Task: estimate the r2SCAN meta-GGA result for trigonal InGaNSb [P3m1] (keeping the InAlNSb lattice).
Answer: mean distance to the nearest neighbour 2.343 Å and mean distance from the Ga site to its first shell of neighbours 2.015 Å

Q: What does TM give for monoclinic ZrTiSe3Te [Cm] (pressurized to 1.5 GPa)?
A: The density of states within about 0.2 eV of the Fermi level is 0.215 states/eV per atom.

Q: What does MACE-MPA-0 (machine-learned potential) give for rhombohedral YNi4InAl2 [R-3m]?
A: The lowest optical phonon at the zone centre (negative if imaginary) is 79.06 cm⁻¹.

Task: estimate the DFT (PBEsol) result for monoclinic Pt5NiSi6 [C2/m].
Answer: density 11.48 g/cm³, mean distance to the nearest neighbour 2.417 Å, lattice constant a 13.55 Å, lattice constant b 3.444 Å, lattice constant c 8.350 Å and β of the conventional cell 116.8 °